Simulation summary

amorphous Si₃N₄ film surface with NH₂ and NH site densities of 4.3 and 4.3 nm⁻², respectively, reaction N-H* + RuCp2 → N-Ru(C5H5)* + CpH (RuCp2 = bis(cyclopentadienyl)ruthenium) at a full inhibitor layer of acetylacetone (enol) (bound by Hacac + NH2* → C5H7O2* + NH3; 3.4 per nm²), at a gas pressure of 10 Pa, in a 1.16 nm² simulation cell by transition-state theory on HSE06-D3(BJ)//r²SCAN+rVV10 (remark: not checked against measurements; from a constrained structure, not a true saddle; its edge-sharing tetrahedra may be unusually reactive; one patch of a glass that a learned potential made; the final products' energy is unknown; the slab has a lower form; with estimated vibrations) → log10 of the net rate per site in s⁻¹ at 150 °C, ignoring competing reactions -70.5, log10 of the net rate per site in s⁻¹ at 250 °C, ignoring competing reactions -57.2, log10 of the net rate per site in s⁻¹ at 350 °C, ignoring competing reactions -48.1